Computed values

According to ωB97M-V/C-PCM//B3LYP-D4, HF2⁻-mediated Si–O bond scission in the SiO2 model cluster Si(OH)2F-OSi(OH)3 in water (microsolvated by 4 extra waters, 1 mol/L etchant, associative route) (remark: this method missed its lab check; the vibrations don't confirm a saddle) has a ΔG(separated reactants → TS2) for Si–O bond cleavage with transfer of hydrogen at 25 °C of 24.7 kJ/mol.

At the r2SCAN-D4/SMD//B3LYP-D4 level, wet-chemical Ge-Si bond oxidation in SiGe (GeH(OH)2-SiH3 cluster) by aqueous H2O2 containing HF (nonconcerted oxidation, 3 additional explicit H₂O, 1 M preformed etchant complex) (remark: this method missed its lab check; no saddle was found, so a constrained structure stands in for it) shows a ΔG(separated reactants → transition state 2) for forming the Si–O bond at 25 °C of 17.8 kJ/mol and a free energy of the Si–F bond-breaking transition state TS4 relative to the isolated reactants at 25 °C of 33.4 kJ/mol.

According to ωB97M-V/C-PCM//B3LYP-D4, aqueous-phase Si–C bond cleavage by H2O in a Si(OH)3-CH3 cluster model of low-k organosilicate glass (dissociative pathway, +6 explicit H2O, plain water) (remark: this method missed its lab check; no saddle was found, so a constrained structure stands in for it) has a ΔG(separated reactants → transition state 2) for forming the Si–O bond at 25 °C of 130.4 kJ/mol.

According to LC-ωPBE-D3(BJ)/SMD//B3LYP-D4, the Br2-induced oxidation in water of the Zn–Se linkage in a Zn(OH)(H2O)2–SeH cluster representing ZnSe (extra explicit H2O: 3, etchant: 1 mol/L, reaction type: multistep oxidation) (remark: this method missed its lab check; in ωB97M-V/SMD it lies below a neighboring minimum, so is no barrier from that side; includes the metal's uptake of water; the metal may hold too few waters) has a Gibbs energy of the second transition state relative to the separated reactants (Zn-Se breaks and Br-Br breaks, 25 °C) of -47.8 kJ/mol.

At the LC-ωPBE-D3(BJ)/SMD//B3LYP-D4 level, H3O⁺-mediated In–As bond hydrolysis in In(OH)2(H2O)–AsH2 (InAs cluster model) in aqueous solution (+1 explicit H2O, [etchant] = 1 M, hydrolytic route) (remark: this method missed its lab check; in ωB97M-V/SMD it lies below a neighboring minimum, so is no barrier from that side; includes the metal's uptake of water; the metal may hold too few waters; with so few waters the separated reactants lie too high, so the etchant seems too reactive) shows a G(TS2) − G(separated reactants) for the In–As bond-breaking step at 25 °C of 2.4 kJ/mol.

According to r2SCAN-D4/SMD//B3LYP-D4, aqueous hydrolysis of the silicon–nitrogen bond by H2O in silicon nitride modeled as the SiF3-NHSiH3 cluster (in neat water with 4 additional explicit waters, associative route) (remark: this method missed its lab check; in ωB97M-V/SMD it lies below a neighboring minimum, so is no barrier from that side) has a Gibbs free energy change from the isolated reactants to the second transition state (hydrogen transfer) at 25 °C of -5.1 kJ/mol.

At the DLPNO-CCSD(T)/CBS//B3LYP-D4 plus ωB97M-V/SMD solvation level, the aqueous-phase hydrolysis of the Si-C linkage by H3O⁺ in the Si(OH)3-CH3 cluster representing a low-κ organosilicate dielectric (1 further explicit water, etchant at 1 mol/L, dissociative path) (remark: this method missed its lab check; in ωB97M-V/SMD it lies below a neighboring minimum, so is no barrier from that side; with so few waters the separated reactants lie too high, so the etchant seems too reactive) shows a Gibbs free energy change from the isolated reactants to the second transition state (hydrogen transfer) at 25 °C of 135.3 kJ/mol.

According to ωB97M-V/C-PCM//B3LYP-D4, Ge–N bond scission by HCl(aq) in the GeF3-NH2 cluster model of an oxidized Ge nitride surface (associative mechanism, 3 additional explicit waters, preformed etchant complex at 1 mol/L) (remark: this method missed its lab check; in ωB97M-V/SMD it lies below a neighboring minimum, so is no barrier from that side) has a Gibbs free energy change from the isolated reactants to the second transition state (hydrogen transfer) at 25 °C of -23.1 kJ/mol.

At the ωB97M-V/SMD//B3LYP-D4 level, the aqueous cleavage of the Si-Ge bond of SiH-Ge at a corner of a ten-atom cage cut from silicon and capped with H, as on a (111) face, with Si elsewhere (a cluster model of SiGe) by HF (microsolvated by 3 extra waters, 1 mol/L etchant, associative route) (remark: this method missed its lab check; no saddle was found, so a constrained structure stands in for it) shows a G(TS2) − G(separated reactants) for the Si–Ge bond-breaking step at 25 °C of 111.9 kJ/mol.

According to ωB97M-V/SMD//B3LYP-D4, aqueous H2O2/HCl oxidation of the edge Si(OH)2-Si bond on an H-terminated Si10 cage representing Si(100) (nonconcerted oxidation, 3 additional explicit H₂O, 1 M preformed etchant complex) (remark: this method missed its lab check; in ωB97M-V/SMD it lies below a neighboring minimum, so is no barrier from that side) has a Gibbs free energy change from the isolated reactants to the second transition state (hydrogen transfer) at 25 °C of 54.5 kJ/mol.

At the ωB97M-V/SMD//B3LYP-D4 level, the acetic acid-assisted hydrolysis of the Si-N bond of SiF3-N(SiH3)2 (a cluster model of silicon nitride) in aqueous solution (microsolvated by 3 extra waters, 1 mol/L etchant, associative route) (remark: this method missed its lab check; in ωB97M-V/SMD it lies below a neighboring minimum, so is no barrier from that side) shows a Gibbs free energy change from the isolated reactants to the second transition state (hydrogen transfer) at 25 °C of 4.6 kJ/mol.

At the ωB97M-V/C-PCM//B3LYP-D4 level, the oxidation of the Ge–Ge bond in the germanium cluster model Ge(OH)F2–GeH3 by peracetic acid in aqueous solution (extra explicit H2O: 3, etchant: 1 mol/L, reaction type: multistep oxidation) (remark: this method missed its lab check; in ωB97M-V/SMD it lies below a neighboring minimum, so is no barrier from that side) shows a Gibbs free energy change from the isolated reactants to the second transition state (hydrogen transfer) at 25 °C of 44.5 kJ/mol.

According to PBE0-D3(BJ)/SMD//B3LYP-D4, Hf-O bond breaking by H2O2(aq), without O-O scission, in HfO2 modeled as a Hf(OH)3-OHf(OH)3 cluster (3 additional explicit water molecules, 1 M etchant, pathway in which the metal first binds the incoming group) (remark: this method missed its lab check; in ωB97M-V/SMD it lies below a neighboring minimum, so is no barrier from that side; includes the metal's uptake of water; the metal may hold too few waters; forms with a further bridge, which can be much lower, were left out) has a Gibbs free energy change from the isolated reactants to the second transition state (hydrogen transfer) at 25 °C of -79.8 kJ/mol and a Gibbs energy ΔG of transition state 3 (hydrogen transfer step) with respect to infinitely separated reactants at 25 °C of -96.0 kJ/mol.

According to r2SCAN-D4/SMD//B3LYP-D4, Ti–N bond scission by NH3(aq) in the Ti(OH)3-NHTi(OH)3 cluster model of an oxidized Ti nitride surface (3 additional explicit water molecules, 1 M etchant, pathway in which the metal first binds the incoming group) (remark: this method missed its lab check; no saddle was found, so a constrained structure stands in for it; includes the metal's uptake of water; the metal may hold too few waters; forms with a further bridge, which can be much lower, were left out) has a G(TS2) − G(separated reactants) for the Ti–N bond-breaking step at 25 °C of -21.7 kJ/mol.

According to PBE0-D3(BJ)/SMD//B3LYP-D4, the aqueous cleavage of the Si-O bond of Si(OSiH3)3-OSiH3 (a cluster model of SiO2) by HF with HCl (3 further explicit waters, etchant at 1 mol/L, its parts already together, associative path) (remark: this method missed its lab check; in ωB97M-V/SMD it lies below a neighboring minimum, so is no barrier from that side) has a Gibbs free energy change from the isolated reactants to the second transition state (hydrogen transfer) at 25 °C of 66.7 kJ/mol.

According to r2SCAN-D4/SMD//B3LYP-D4, HF cleavage of the Si-O bond in Si(CH2CH2CF3)(OH)2-OSiH3, a cluster model of a low-k film or silane monolayer, in aqueous solution (microsolvated by 3 extra waters, 1 mol/L etchant, associative route) (remark: this method missed its lab check; in ωB97M-V/SMD it lies below a neighboring minimum, so is no barrier from that side) has a Gibbs free energy change from the isolated reactants to the second transition state (hydrogen transfer) at 25 °C of 45.5 kJ/mol and a ΔG‡ for Si-O bond cleavage via TS3 measured from the separated reactants at 25 °C of 51.1 kJ/mol.

According to r2SCAN-D4/SMD//B3LYP-D4, HCl-induced rupture of the Zn–O bond of Zn(OH)(H2O)2–OZn(OH)(H2O)2 in aqueous medium (cluster representing an oxide of In, Ga, Zn or Sn, like IGZO or ITO) (3 additional explicit water molecules, 1 M preassociated etchant, incoming ligand binds to the metal first) (remark: this method missed its lab check; includes the metal's uptake of water; the metal may hold too few waters; forms with a further bridge, which can be much lower, were left out) has a G(TS2) − G(separated reactants) for the Zn–O bond-breaking step at 25 °C of -50.5 kJ/mol.

According to ωB97M-V/SMD//B3LYP-D4, the aqueous cleavage of the Ge-Si bond of Ge(OH)F2-SiH3 (a cluster model of SiGe) by HF2⁻ (3 further explicit waters, etchant at 1 mol/L, associative path) (remark: this method missed its lab check; in ωB97M-V/SMD it lies below a neighboring minimum, so is no barrier from that side) has a relative Gibbs energy of TS2 (Ge-F formation and H transfer, 25 °C, separated reactants = 0) of 35.0 kJ/mol.

At the PBE0-D3(BJ)/SMD//B3LYP-D4 level, the splitting of the silicon model compound Si(OH)3-Si(SiH3)3 at the Si-Si bond by the F⁻ anion in water (microsolvated by 3 extra waters, 1 mol/L etchant, associative route) (remark: this method missed its lab check; the vibrations don't confirm a saddle) shows a ΔG‡ of TS2 (Si–Si scission, 25 °C) measured from the separated reactants of 30.0 kJ/mol.

According to r2SCAN-D4/SMD//B3LYP-D4, the aqueous oxidation of the Si-Si bond of Si(AsH2)(SiH3)(OH)-SiH3 (a cluster model of silicon with arsenic) by H2O2 (3 further explicit waters, etchant at 1 mol/L, multistep oxidation) (remark: this method missed its lab check; in ωB97M-V/SMD it lies below a neighboring minimum, so is no barrier from that side) has a Gibbs free energy change from the isolated reactants to the second transition state (hydrogen transfer) at 25 °C of 61.5 kJ/mol.

According to r2SCAN-D4/SMD//B3LYP-D4, HF-induced Si-Br cleavage in Si(SiH3)3-Br (halogen-etched Si cluster model, aqueous) (microsolvated by 4 extra waters, 1 mol/L etchant, associative route) (remark: this method missed its lab check; no saddle was found, so a constrained structure stands in for it) has a G(TS2) − G(separated reactants) for the Si–Br bond-breaking step at 25 °C of -0.7 kJ/mol.

At the PBE0-D3(BJ)/SMD//B3LYP-D4 level, the aqueous oxidation of the Si-Si bond of Si(OH)3-Si(SiH3)3 (a cluster model of silicon) by peracetic acid (3 further explicit waters, etchant at 1 mol/L, multistep oxidation) (remark: this method missed its lab check; in ωB97M-V/SMD it lies below a neighboring minimum, so is no barrier from that side) shows a Gibbs free energy change from the isolated reactants to the second transition state (hydrogen transfer) at 25 °C of 50.5 kJ/mol.

At the PBE0-D3(BJ)/SMD//B3LYP-D4 level, Si–O bond cleavage by aqueous H2F3⁻ in the low-k organosilicate cluster model Si(CH3)(OH)2-OSi(OH)3 (microsolvated by 3 extra waters, 1 mol/L etchant, associative route) (remark: this method missed its lab check; in ωB97M-V/SMD it lies below a neighboring minimum, so is no barrier from that side) shows a Gibbs free energy change from the isolated reactants to the second transition state (hydrogen transfer) at 25 °C of 48.5 kJ/mol.